DFT results

Compound; Symmetry; Functional; Remark; Bulk modulus K [GPa]
Ba2Pt3; P-3m1; GGA-PBEsol; -; 32
Rh₃Si (rhodium silicide); P4/mmm, No. 123; MACE-MPA-0 (machine-learned potential); -; 239
Cd₅S₄Te₂Zn; P3m1, No. 156; GGA-PBEsol; -; 53
Pd9CdIn2; P-3m1; GGA-PBEsol; -; 171
Ta-Rh-Ni compound TaRh₂Ni; P4/mmm, No. 123; HSE06 hybrid DFT; -; 274
Ca₂CuB (calcium copper boride); R3m, No. 160; GGA-PBEsol; -; 32
Mn-Zn-Al compound Mn₄ZnAl; Cmmm, No. 65; PET-OMat-S (machine-learned potential); -; 189
Y-Pd-Zn compound YPdZn₄; R3m, No. 160; MACE-MPA-0 (machine-learned potential); doubtful: the cell is unstable against strain in DFT; 82